Relaxed structures from a DFT study of these cases:
- a regular Si-Si bond with added F near the interface of SiO2 on relaxed Si0.5Ge0.5(001)
- a regular Si-Si bond near the interface of SiO2 on relaxed Si0.5Ge0.5(001)

They can include metastable forms and reference structures, such as a clean host or a free molecule. Learned potentials proposed many of the starting structures, and made any amorphous part.

A periodic cell (FGe47H4O72Si89, net moment 1 μB), relaxed in r2SCAN:
213
Lattice="11.1006 0 0 0 11.1006 0 0.0499 0.6202 30.3851" pbc="T T T"
O 10.435 5.529 0.102
O 10.961 0.357 0.317
O 5.366 9.178 0.391
O 3.528 10.957 0.435
Ge 6.643 1.157 0.502
Ge 1.677 7.319 0.461
Si 4.69 4.778 0.691
Si 6.616 6.295 0.725
Si 0.963 1.471 0.795
Si 9.929 10.274 0.798
Si 9.518 4.439 0.883
Si 5.844 8.301 1.697
Si 2.713 0.316 1.817
Ge 5.63 2.927 1.9
Si 2.841 5.737 1.863
Ge 0.102 8.557 1.914
Si 8.23 0.168 2.032
Ge 10.963 3.032 2.099
Si 8.195 5.639 2.307
Ge 4.221 7.181 3.211
Ge 4.135 1.587 3.272
Si 1.444 4.38 3.286
Ge 9.727 7.166 3.33
Si 6.977 9.746 3.276
Si 1.527 9.887 3.283
Ge 9.591 1.567 3.451
Si 6.929 4.164 3.534
Ge 5.535 11.179 4.643
Ge 0.043 0.118 4.689
Si 2.785 2.988 4.677
Ge 0.021 5.705 4.715
Ge 5.504 5.689 4.727
Si 2.849 8.525 4.697
Si 8.361 8.523 4.738
Si 8.317 2.919 4.922
Ge 1.456 1.556 6.066
Si 4.093 4.336 6.108
Ge 1.449 7.119 6.087
Ge 6.995 7.089 6.084
Si 4.16 9.873 6.108
Si 9.726 9.866 6.103
Ge 6.929 1.457 6.157
Si 9.727 4.338 6.15
Ge 0.051 2.918 7.503
Ge 5.49 2.942 7.494
Si 2.757 5.686 7.524
Si 8.304 5.689 7.518
Ge 0.024 8.515 7.524
Ge 5.577 8.513 7.491
Si 2.793 11.231 7.491
Si 8.34 11.162 7.518
Ge 9.72 1.45 8.871
Ge 4.127 1.527 8.915
Si 1.418 4.324 8.914
Si 6.872 4.326 8.864
Ge 4.135 7.115 8.871
Ge 9.694 7.098 8.909
Si 1.451 9.874 8.899
Si 6.967 9.858 8.907
F 9.529 4.169 9.068
Si 8.511 3.123 10.127
Si 2.792 2.978 10.297
Ge 5.514 5.693 10.288
Si 2.823 8.533 10.301
Si 8.323 8.514 10.292
Ge 0.04 11.209 10.319
Ge 5.624 11.284 10.325
Ge 0.023 5.691 10.355
Ge 7.121 1.671 11.602
Ge 1.441 1.588 11.705
Si 4.142 4.327 11.693
Ge 1.472 7.096 11.682
Ge 6.965 7.089 11.676
Si 4.199 9.897 11.661
Si 9.682 9.863 11.664
Si 9.72 4.321 11.788
Ge 5.641 3.03 13.045
Ge 11.081 8.48 13.018
Si 2.854 11.266 13.041
Si 8.359 11.265 13.05
Si 2.78 5.649 13.113
Si 8.313 5.679 13.087
Ge 5.551 8.508 13.093
Ge 0.048 2.993 13.175
Si 1.399 9.89 14.284
Ge 4.273 1.591 14.422
Ge 9.713 7.016 14.445
Si 7.041 9.854 14.416
Ge 9.705 1.56 14.498
Si 6.928 4.444 14.536
Ge 4.087 7.093 14.485
Si 1.47 4.32 14.604
Si 2.63 8.523 15.741
Si 8.325 3.035 15.823
Si 8.39 8.479 15.794
Ge 0.089 11.213 15.799
Ge 5.716 11.242 15.815
Si 2.849 2.868 15.918
Ge 0.054 5.74 15.994
Ge 5.517 5.843 15.989
Ge 3.757 10.256 16.877
Si 2.02 0.848 16.99
Si 10.198 9.405 16.981
Si 0.843 7.757 17.11
Si 7.133 1.557 17.163
Si 4.23 4.268 17.276
Si 6.957 7.324 17.285
Ge 9.814 4.16 17.354
H 10.805 3.091 17.837
O 8.364 0.908 18.073
O 7.633 6.208 18.251
O 6.374 8.468 18.326
H 3.951 9.876 18.338
Si 5.506 2.636 18.431
O 3.27 5.068 18.393
O 9.799 9.832 18.529
O 1.835 0.738 18.652
O 1.073 7.661 18.759
O 4.33 1.569 18.853
Si 8.802 5.473 19.086
Si 8.906 10.996 19.209
O 0.865 5.195 19.549
Si 2.886 1.551 19.58
O 2.206 2.998 19.65
Si 2.345 4.578 19.635
O 9.835 6.626 19.605
O 6.21 3.103 19.818
Si 0.333 6.699 19.831
Si 6.544 9.096 19.81
O 7.582 10.329 19.869
O 9.84 0.675 20.299
O 8.114 4.798 20.399
O 5.098 9.618 20.355
Si 6.679 4.213 20.876
O 5.538 5.36 20.916
O 7.058 7.965 20.873
O 3.151 1.017 21.066
O 2.952 4.996 21.065
O 3.881 7.409 21.101
O 0.666 7.159 21.339
Si 4.173 5.893 21.58
Si 4.304 8.894 21.579
Si 10.395 11.392 21.779
O 3.004 9.715 22.044
O 9.893 9.873 21.992
O 0.894 11.395 22.049
Si 2.493 11.245 22.243
O 6.825 3.474 22.294
Si 6.825 7.943 22.479
O 5.405 8.695 22.777
O 9.721 1.264 22.866
Si 0.523 6.905 22.923
O 6.829 6.43 23.032
O 4.185 5.787 23.195
O 10.992 5.46 23.269
O 7.992 8.672 23.278
Si 9.524 9.105 23.353
O 1.949 7.063 23.65
O 10.603 7.953 23.58
O 3.035 0.635 23.686
Si 6.494 3.049 23.811
O 5.082 2.285 23.925
Si 9.203 1.969 24.217
O 9.679 3.485 24.151
O 7.592 1.966 24.293
Si 3.188 6.322 24.358
Si 10.062 4.986 24.504
Si 7.135 5.914 24.542
O 9.572 10.052 24.623
Si 3.987 1.419 24.736
O 6.538 4.413 24.704
O 8.737 5.886 24.703
O 2.716 5.057 25.229
O 3.926 7.393 25.308
O 3.057 2.47 25.527
O 9.775 1.294 25.575
O 6.505 6.973 25.602
O 4.679 11.533 25.835
O 10.874 5.044 25.892
Si 10.133 10.848 25.869
O 0.637 10.664 26.008
Si 3.128 3.896 26.261
Si 5.171 7.573 26.325
O 5.243 9.133 26.761
O 4.577 4.176 26.917
Si 4.485 10.529 27.105
O 9.451 10.248 27.213
O 2.893 10.289 27.295
Si 1.423 10.91 27.408
O 2.126 3.871 27.502
Si 10.598 5.021 27.475
O 1.359 1.383 27.711
O 4.948 6.687 27.663
O 9.093 5.537 27.801
O 10.79 3.513 28.078
Si 5.136 5.132 28.089
O 6.684 4.694 28.24
O 0.556 6.049 28.158
Si 1.167 2.863 28.294
O 5.003 11.146 28.529
Si 10.137 9.691 28.567
O 0.603 10.147 28.579
O 10.176 8.094 28.734
Si 7.959 5.381 28.94
Si 0.149 7.041 29.375
O 4.39 4.954 29.516
H 7.405 2.287 29.642
O 7.434 6.781 29.618
O 1.582 2.847 29.849
O 9.314 10.32 29.802
O 8.567 4.425 30.119
Si 5.044 11.258 30.167
H 2.759 8.94 30.332

A periodic cell (FGe47H4O72Si89, charge -1), relaxed in r2SCAN:
213
Lattice="11.1006 0 0 0 11.1006 0 0.0499 0.6202 30.3851" pbc="T T T"
O 10.455 5.509 0.088
O 10.965 0.358 0.296
O 5.381 9.17 0.38
O 3.545 10.957 0.415
Ge 6.681 1.145 0.496
Ge 1.706 7.323 0.463
Si 4.714 4.775 0.693
Si 6.629 6.296 0.725
Si 0.973 1.46 0.795
Si 9.946 10.272 0.808
Si 9.536 4.418 0.875
Si 5.86 8.3 1.698
Si 2.728 0.311 1.804
Ge 5.673 2.921 1.878
Si 2.869 5.743 1.862
Ge 0.128 8.56 1.909
Si 8.251 0.154 2.046
Ge 10.987 3.024 2.099
Si 8.212 5.618 2.288
Ge 4.176 1.58 3.233
Ge 4.247 7.181 3.225
Si 1.479 4.381 3.276
Ge 9.754 7.137 3.297
Si 6.991 9.724 3.282
Si 1.551 9.89 3.286
Ge 9.616 1.558 3.461
Si 6.952 4.156 3.539
Si 2.865 3.004 4.62
Ge 5.541 11.168 4.621
Ge 0.066 0.116 4.696
Ge 0.042 5.698 4.696
Ge 5.529 5.674 4.735
Si 2.864 8.522 4.7
Si 8.405 8.485 4.704
Si 8.332 2.906 4.923
Ge 1.521 1.604 6.006
Si 4.125 4.33 6.132
Si 9.741 4.344 6.148
Ge 1.461 7.099 6.092
Ge 7.017 7.081 6.09
Si 9.727 9.847 6.098
Si 4.17 9.881 6.114
Ge 6.919 1.452 6.15
Ge 0.091 2.97 7.435
Ge 5.535 2.942 7.51
Si 2.764 5.673 7.517
Si 8.355 5.689 7.518
Ge 0.051 8.512 7.504
Ge 5.589 8.51 7.484
Si 2.771 11.233 7.473
Si 8.306 11.151 7.459
Ge 10.477 0.746 8.106
Ge 4.113 1.536 8.902
Si 1.407 4.315 8.905
Si 6.949 4.347 8.892
Ge 4.162 7.086 8.871
Ge 9.704 7.108 8.902
Si 1.487 9.837 8.918
Si 6.976 9.871 8.897
F 9.279 2.281 9.688
Si 2.776 2.973 10.29
Ge 5.548 5.694 10.287
Ge 11.084 5.669 10.301
Si 2.839 8.474 10.291
Si 8.324 8.527 10.279
Ge 0.09 11.176 10.338
Ge 5.57 11.251 10.293
Si 8.2 3.169 10.497
Ge 1.42 1.602 11.714
Si 4.122 4.342 11.677
Ge 1.427 7.075 11.673
Ge 6.946 7.138 11.684
Si 4.158 9.886 11.673
Si 9.674 9.884 11.66
Ge 6.936 1.593 11.751
Si 9.668 4.429 11.809
Ge 11.051 8.485 13.005
Si 2.825 11.282 13.041
Ge 11.104 3.022 13.139
Ge 5.544 3.064 13.111
Si 2.748 5.65 13.097
Si 8.279 5.763 13.12
Ge 5.522 8.533 13.101
Si 8.353 11.258 13.072
Si 1.374 9.894 14.274
Si 7.013 9.864 14.437
Ge 4.219 1.585 14.468
Ge 9.683 1.59 14.495
Si 6.909 4.468 14.543
Ge 4.056 7.1 14.476
Ge 9.702 7.053 14.482
Si 1.433 4.326 14.592
Si 2.604 8.531 15.737
Si 8.297 3.048 15.826
Si 8.368 8.505 15.818
Ge 0.065 11.222 15.784
Ge 5.695 11.25 15.841
Si 2.792 2.874 15.934
Ge 0.037 5.748 15.999
Ge 5.484 5.856 15.989
Ge 3.726 10.259 16.887
Si 1.984 0.851 17
Si 10.181 9.425 16.99
Si 0.821 7.766 17.112
Si 7.114 1.569 17.174
Si 4.196 4.273 17.272
Si 6.93 7.335 17.287
Ge 9.796 4.167 17.352
H 10.771 3.092 17.856
O 8.349 0.942 18.1
O 7.611 6.222 18.256
O 6.346 8.474 18.337
H 3.904 9.872 18.35
Si 5.477 2.645 18.424
O 3.251 5.074 18.407
O 9.803 9.866 18.542
O 1.801 0.745 18.666
O 1.055 7.667 18.764
O 4.303 1.572 18.851
Si 8.784 5.48 19.078
Si 8.896 11.018 19.219
Si 2.864 1.554 19.583
Si 2.327 4.584 19.645
O 0.846 5.199 19.564
O 9.815 6.629 19.612
O 2.189 3.004 19.673
O 6.169 3.112 19.821
Si 0.314 6.706 19.833
Si 6.532 9.107 19.814
O 7.574 10.336 19.873
O 9.823 0.692 20.322
O 8.095 4.797 20.39
O 5.092 9.634 20.372
Si 6.661 4.218 20.871
O 5.526 5.371 20.921
O 7.048 7.975 20.876
O 3.14 1.016 21.068
O 2.936 5.008 21.075
O 3.871 7.42 21.101
O 0.65 7.168 21.34
Si 4.161 5.903 21.582
Si 4.297 8.901 21.586
Si 10.387 11.398 21.793
O 9.887 9.879 22.003
O 2.996 9.717 22.057
O 0.887 11.398 22.058
Si 2.486 11.249 22.249
O 6.82 3.476 22.287
Si 6.817 7.946 22.481
O 5.396 8.692 22.785
O 9.723 1.268 22.888
Si 0.51 6.904 22.922
O 6.831 6.431 23.026
O 4.18 5.802 23.197
O 10.974 5.459 23.259
O 7.982 8.678 23.281
Si 9.515 9.107 23.361
O 10.591 7.951 23.585
O 3.029 0.641 23.69
O 1.934 7.057 23.652
Si 6.49 3.051 23.805
O 5.08 2.283 23.913
Si 9.199 1.97 24.238
O 9.685 3.483 24.181
O 7.588 1.974 24.294
Si 3.179 6.326 24.362
Si 10.061 4.991 24.51
Si 7.129 5.916 24.538
O 9.562 10.05 24.634
Si 3.989 1.421 24.737
O 6.529 4.415 24.696
O 8.73 5.883 24.704
O 2.717 5.056 25.228
O 3.913 7.4 25.311
O 3.066 2.476 25.527
O 9.757 1.285 25.595
O 6.494 6.979 25.588
O 4.689 11.537 25.829
O 10.888 5.074 25.885
Si 10.127 10.839 25.883
O 0.633 10.664 26.004
Si 3.139 3.901 26.266
Si 5.164 7.576 26.324
O 5.243 9.137 26.749
O 4.59 4.184 26.909
Si 4.492 10.536 27.105
O 9.454 10.232 27.223
O 2.897 10.303 27.281
Si 1.424 10.917 27.403
O 2.141 3.873 27.507
Si 10.613 5.039 27.472
O 1.356 1.393 27.689
O 4.95 6.689 27.658
O 9.107 5.551 27.787
O 10.8 3.524 28.057
Si 5.153 5.135 28.089
O 6.704 4.704 28.217
O 0.579 6.058 28.151
Si 1.172 2.867 28.293
O 5.018 11.145 28.522
Si 10.148 9.686 28.582
O 0.611 10.155 28.574
O 10.201 8.09 28.739
Si 7.977 5.384 28.934
Si 0.177 7.037 29.385
O 4.41 4.95 29.511
H 7.457 2.237 29.627
O 7.448 6.779 29.611
O 1.585 2.842 29.842
O 9.323 10.315 29.81
O 8.592 4.413 30.092
Si 5.067 11.256 30.168
H 2.771 8.941 30.296

A periodic cell (FGe47H4O72Si89, net moment 1 μB), relaxed in r2SCAN:
213
Lattice="11.1006 0 0 0 11.1006 0 0.0499 0.6202 30.3851" pbc="T T T"
O 10.456 5.536 0.102
O 10.972 0.371 0.314
O 5.381 9.188 0.389
O 3.541 10.967 0.442
Ge 6.646 1.171 0.505
Ge 1.69 7.333 0.458
Si 4.707 4.787 0.689
Si 6.632 6.305 0.72
Si 0.976 1.483 0.796
Si 9.94 10.288 0.794
Si 9.536 4.449 0.883
Si 5.864 8.312 1.694
Si 2.725 0.33 1.822
Ge 5.632 2.936 1.911
Si 2.86 5.75 1.854
Ge 0.115 8.574 1.913
Si 8.241 0.18 2.026
Ge 10.984 3.047 2.102
Si 8.209 5.65 2.304
Ge 4.238 7.193 3.202
Ge 4.137 1.596 3.291
Si 1.48 4.389 3.284
Ge 9.739 7.18 3.326
Si 6.99 9.762 3.276
Si 1.539 9.904 3.286
Ge 9.602 1.579 3.44
Si 6.945 4.174 3.532
Ge 0.05 0.138 4.688
Ge 5.555 0.096 4.652
Si 2.805 3.009 4.713
Ge 0.057 5.725 4.692
Ge 5.501 5.685 4.719
Si 2.873 8.54 4.688
Si 8.377 8.541 4.738
Si 8.323 2.913 4.917
Ge 1.444 1.576 6.089
Si 9.757 4.345 6.1
Ge 1.472 7.138 6.069
Ge 6.992 7.094 6.052
Si 4.175 9.888 6.108
Si 9.74 9.89 6.106
Ge 6.917 1.493 6.181
Si 4.149 4.324 6.152
Si 8.377 5.713 7.42
Si 2.822 0.166 7.499
Ge 0.034 2.97 7.519
Si 2.766 5.692 7.499
Ge 5.586 8.51 7.494
Ge 0.07 8.552 7.504
Si 8.345 11.197 7.512
Ge 5.65 3.066 7.606
Ge 9.727 7.123 8.844
Ge 9.724 1.499 8.876
Ge 4.177 1.589 8.879
Si 1.436 4.33 8.903
Ge 4.118 7.114 8.866
Si 1.472 9.905 8.894
Si 6.986 9.863 8.901
Si 7.165 4.476 9.057
F 8.178 5.512 10.119
Si 8.381 2.845 10.308
Si 2.786 2.958 10.289
Ge 5.462 5.694 10.299
Ge 11.099 5.659 10.289
Si 2.792 8.515 10.297
Si 8.315 8.496 10.283
Ge 0.042 11.224 10.312
Ge 5.565 11.236 10.29
Si 9.673 9.856 11.639
Ge 6.995 1.525 11.712
Ge 1.441 1.581 11.709
Si 4.104 4.322 11.688
Si 9.702 4.261 11.698
Ge 1.432 7.054 11.662
Ge 6.908 7.11 11.697
Si 4.164 9.872 11.67
Si 8.3 5.655 13.04
Ge 11.062 8.461 13
Si 2.838 11.255 13.043
Ge 0.041 2.999 13.144
Ge 5.598 3.037 13.065
Si 2.753 5.634 13.115
Ge 5.526 8.521 13.12
Si 8.367 11.211 13.09
Si 1.384 9.868 14.275
Ge 4.253 1.573 14.436
Ge 9.694 6.983 14.423
Ge 9.707 1.562 14.487
Si 6.934 4.439 14.527
Ge 4.064 7.084 14.483
Si 7.019 9.836 14.454
Si 1.45 4.305 14.604
Si 2.614 8.511 15.742
Si 8.317 3.023 15.817
Si 8.379 8.444 15.792
Ge 0.076 11.198 15.789
Ge 5.706 11.242 15.839
Si 2.829 2.856 15.922
Ge 0.041 5.731 15.986
Ge 5.506 5.83 15.977
Ge 3.741 10.243 16.881
Si 2.004 0.834 16.99
Si 10.183 9.391 16.971
Si 0.827 7.747 17.106
Si 7.129 1.561 17.174
Ge 9.806 4.151 17.347
Si 4.219 4.258 17.269
Si 6.944 7.305 17.288
H 10.798 3.083 17.829
O 8.362 0.912 18.078
O 7.616 6.188 18.256
O 6.369 8.456 18.327
H 3.927 9.859 18.343
Si 5.493 2.632 18.434
O 3.264 5.069 18.384
O 9.786 9.824 18.518
O 1.82 0.731 18.653
O 4.321 1.551 18.84
O 1.056 7.652 18.755
Si 8.793 5.456 19.082
Si 8.902 10.99 19.206
O 0.861 5.185 19.547
Si 2.88 1.543 19.574
O 2.21 2.995 19.637
Si 2.345 4.575 19.627
O 9.824 6.608 19.606
O 6.17 3.099 19.834
Si 0.323 6.687 19.829
Si 6.541 9.09 19.808
O 7.576 10.326 19.864
O 9.841 0.664 20.296
O 8.107 4.772 20.392
O 5.095 9.614 20.354
Si 6.668 4.21 20.878
O 5.543 5.372 20.918
O 7.058 7.965 20.874
O 3.145 1.017 21.063
O 2.956 4.991 21.056
O 3.87 7.411 21.097
O 0.663 7.146 21.335
Si 4.17 5.895 21.575
Si 4.299 8.893 21.576
Si 10.392 11.386 21.778
O 3.001 9.717 22.045
O 9.898 9.865 21.989
O 0.891 11.397 22.054
Si 2.49 11.247 22.243
O 6.82 3.478 22.298
Si 6.823 7.945 22.48
O 5.399 8.689 22.775
O 9.709 1.255 22.863
Si 0.521 6.894 22.919
O 6.837 6.433 23.035
O 4.182 5.791 23.189
O 10.998 5.447 23.267
O 7.984 8.686 23.279
Si 9.523 9.099 23.349
O 10.588 7.933 23.571
O 3.034 0.638 23.685
O 1.944 7.061 23.652
Si 6.492 3.052 23.815
O 5.08 2.289 23.928
Si 9.199 1.964 24.216
O 9.684 3.477 24.154
O 7.589 1.969 24.295
Si 3.19 6.326 24.356
Si 10.068 4.978 24.504
Si 7.14 5.916 24.545
O 9.592 10.041 24.622
Si 3.986 1.42 24.737
O 6.537 4.416 24.707
O 8.742 5.878 24.705
O 2.728 5.06 25.231
O 3.932 7.398 25.303
O 3.058 2.471 25.531
O 9.77 1.287 25.573
O 6.512 6.978 25.602
O 4.68 11.533 25.834
O 10.883 5.041 25.89
Si 10.14 10.844 25.868
O 0.645 10.674 26.011
Si 3.138 3.898 26.262
Si 5.174 7.575 26.323
O 5.246 9.134 26.764
O 4.588 4.17 26.919
Si 4.489 10.533 27.107
O 9.457 10.244 27.21
O 2.898 10.293 27.301
Si 1.429 10.917 27.411
O 2.136 3.879 27.504
Si 10.611 5.027 27.474
O 1.368 1.391 27.715
O 4.95 6.685 27.658
O 9.106 5.544 27.799
O 10.802 3.522 28.084
Si 5.148 5.131 28.087
O 6.699 4.701 28.237
O 0.568 6.06 28.152
Si 1.179 2.871 28.297
O 5.009 11.153 28.529
Si 10.143 9.696 28.568
O 0.608 10.155 28.58
O 10.184 8.099 28.738
Si 7.973 5.389 28.938
Si 0.163 7.049 29.372
O 4.407 4.954 29.517
H 7.403 2.311 29.647
O 7.449 6.79 29.613
O 9.322 10.331 29.801
O 1.598 2.857 29.851
O 8.583 4.436 30.12
Si 5.054 11.268 30.168
H 2.771 8.954 30.327

A periodic cell (FGe47H4O72Si89, charge -1), relaxed in r2SCAN:
213
Lattice="11.1006 0 0 0 11.1006 0 0.0499 0.6202 30.3851" pbc="T T T"
O 10.416 5.549 0.109
O 10.944 0.371 0.301
O 5.357 9.188 0.401
O 3.515 10.964 0.442
Ge 6.627 1.175 0.523
Ge 1.675 7.335 0.491
Si 4.692 4.788 0.697
Si 6.61 6.307 0.727
Si 0.953 1.477 0.792
Si 9.921 10.286 0.807
Si 9.509 4.455 0.902
Si 5.846 8.304 1.704
Si 2.695 0.33 1.825
Ge 5.609 2.941 1.922
Si 2.853 5.749 1.874
Ge 0.095 8.582 1.935
Si 8.225 0.176 2.036
Ge 10.967 3.045 2.091
Si 8.185 5.662 2.316
Ge 4.234 7.188 3.235
Ge 4.115 1.586 3.292
Si 1.451 4.39 3.286
Si 6.973 9.747 3.279
Si 1.524 9.908 3.31
Ge 9.589 1.583 3.45
Ge 9.729 7.179 3.354
Si 6.926 4.178 3.544
Ge 5.528 11.168 4.63
Ge 0.028 0.141 4.706
Si 2.766 2.998 4.692
Ge 0.04 5.714 4.711
Si 2.851 8.538 4.703
Ge 5.507 5.684 4.753
Si 8.366 8.547 4.752
Si 8.315 2.928 4.911
Ge 6.89 1.461 6.136
Ge 1.425 1.582 6.108
Si 4.064 4.349 6.13
Ge 1.45 7.137 6.091
Ge 6.98 7.131 6.101
Si 4.152 9.889 6.116
Si 9.715 9.899 6.142
Si 9.729 4.38 6.151
Ge 0.03 2.977 7.534
Ge 5.456 2.955 7.489
Si 2.754 5.718 7.522
Si 8.36 5.789 7.503
Ge 0.044 8.542 7.515
Ge 5.563 8.536 7.506
Si 2.782 11.242 7.495
Si 8.342 11.226 7.537
F 8.183 3.1 7.704
Si 7.151 4.157 8.746
Ge 4.106 1.546 8.916
Si 1.432 4.335 8.915
Ge 4.191 7.066 8.9
Ge 9.712 7.144 8.914
Si 1.474 9.866 8.913
Si 6.989 9.872 8.909
Ge 9.743 1.516 8.956
Ge 5.653 5.576 10.182
Si 2.794 2.987 10.306
Ge 11.094 5.668 10.294
Si 2.834 8.486 10.282
Si 8.321 8.52 10.302
Ge 0.072 11.206 10.322
Ge 5.588 11.259 10.293
Si 8.396 2.933 10.377
Ge 6.945 7.066 11.646
Ge 1.462 1.582 11.715
Ge 7.007 1.562 11.739
Si 9.719 4.307 11.737
Si 4.178 4.356 11.651
Ge 1.445 7.063 11.666
Si 4.186 9.871 11.664
Si 9.696 9.863 11.662
Si 8.314 5.677 13.045
Ge 11.08 8.464 13.004
Si 2.86 11.254 13.042
Ge 0.055 2.995 13.144
Ge 5.593 3.048 13.072
Si 2.786 5.631 13.08
Ge 5.558 8.49 13.076
Si 8.376 11.22 13.086
Si 1.399 9.875 14.276
Ge 4.266 1.574 14.441
Ge 9.715 6.994 14.429
Si 7.034 9.82 14.433
Ge 9.711 1.57 14.488
Si 6.943 4.442 14.521
Ge 4.081 7.084 14.463
Si 1.476 4.311 14.586
Si 2.633 8.511 15.732
Si 8.323 3.028 15.815
Si 8.394 8.448 15.792
Ge 0.088 11.207 15.784
Ge 5.72 11.227 15.824
Si 2.836 2.856 15.92
Ge 0.064 5.73 15.978
Ge 5.515 5.834 15.968
Ge 3.752 10.243 16.877
Si 2.014 0.835 16.989
Si 10.2 9.397 16.967
Si 0.845 7.748 17.097
Si 7.135 1.551 17.16
Ge 9.82 4.153 17.338
Si 4.229 4.258 17.262
Si 6.955 7.305 17.278
H 10.803 3.084 17.838
O 8.366 0.914 18.083
O 7.621 6.189 18.257
O 6.379 8.453 18.325
H 3.936 9.86 18.34
Si 5.504 2.631 18.42
O 3.276 5.063 18.39
O 9.808 9.831 18.519
O 1.831 0.731 18.657
O 4.332 1.558 18.849
O 1.069 7.652 18.753
Si 8.803 5.456 19.073
Si 8.915 10.991 19.203
Si 2.889 1.544 19.574
Si 2.352 4.574 19.629
O 0.869 5.188 19.553
O 9.832 6.611 19.601
O 2.213 2.994 19.654
O 6.195 3.098 19.818
Si 0.33 6.691 19.823
Si 6.554 9.086 19.803
O 7.595 10.316 19.867
O 9.848 0.668 20.3
O 8.12 4.778 20.392
O 5.112 9.615 20.355
Si 6.681 4.206 20.868
O 5.548 5.361 20.917
O 7.065 7.956 20.871
O 3.157 1.016 21.065
O 2.959 4.994 21.06
O 3.888 7.409 21.098
O 0.659 7.155 21.333
Si 4.18 5.891 21.575
Si 4.315 8.893 21.575
Si 10.404 11.393 21.779
O 3.016 9.714 22.044
O 9.895 9.878 22
O 0.903 11.388 22.05
Si 2.503 11.244 22.242
O 6.829 3.471 22.289
Si 6.831 7.936 22.476
O 5.413 8.69 22.776
O 9.741 1.275 22.867
Si 0.526 6.905 22.918
O 6.834 6.425 23.032
O 4.19 5.788 23.191
O 10.992 5.463 23.273
O 7.999 8.663 23.275
Si 9.527 9.105 23.357
O 1.954 7.062 23.639
O 10.613 7.958 23.581
O 3.044 0.634 23.686
Si 6.504 3.046 23.807
O 5.098 2.272 23.923
Si 9.22 1.972 24.222
O 9.702 3.487 24.176
O 7.609 1.971 24.288
Si 3.194 6.326 24.353
Si 10.072 4.994 24.518
Si 7.136 5.913 24.545
O 9.563 10.048 24.631
Si 3.995 1.418 24.739
O 6.542 4.409 24.701
O 8.738 5.885 24.706
O 2.724 5.065 25.229
O 3.931 7.404 25.298
O 3.069 2.482 25.514
O 9.784 1.287 25.577
O 6.503 6.975 25.599
O 4.68 11.537 25.844
O 10.884 5.077 25.903
Si 10.134 10.839 25.876
O 0.638 10.648 26.005
Si 3.137 3.902 26.261
Si 5.17 7.577 26.325
O 5.244 9.137 26.761
O 4.584 4.179 26.917
Si 4.486 10.533 27.118
O 9.452 10.249 27.22
O 2.892 10.288 27.29
Si 1.423 10.911 27.405
O 2.129 3.872 27.495
Si 10.605 5.034 27.489
O 1.359 1.39 27.677
O 4.94 6.688 27.656
O 9.098 5.545 27.806
O 10.792 3.515 28.063
Si 5.142 5.136 28.095
O 6.693 4.709 28.231
O 0.567 6.047 28.183
Si 1.168 2.862 28.286
O 4.995 11.149 28.54
Si 10.141 9.696 28.579
O 0.604 10.165 28.582
O 10.196 8.098 28.722
Si 7.963 5.394 28.949
Si 0.158 7.05 29.397
O 4.395 4.956 29.516
O 7.432 6.795 29.614
H 7.376 2.302 29.654
O 1.584 2.834 29.835
O 9.313 10.316 29.809
O 8.566 4.438 30.126
Si 5.036 11.269 30.187
H 2.749 8.951 30.335
